First-principles data

We ran PBEsol on Hf2Ti3Pt (R-3m) and found that its K_0 is 144 GPa.

When Tl2SrPb2Se4 (C2/m) is calculated with SevenNet-l3i5 (machine-learned potential) (remark: doubtful: it relaxed to a cell whose proportions differ from the given one's by over 8%), the mean atomic volume is 34 Å³ per atom.